DFT results

| compound | space group | case | method | nearest-neighbour Ce–C distance, charge state -1 [angstrom] | displacement of Ce from the lattice site in charge state -1 [angstrom] |
|---|---|---|---|---|---|
| C | Fd-3m | Ce on C's site | DD-RSH-CAM | 2.00 | 0.06 |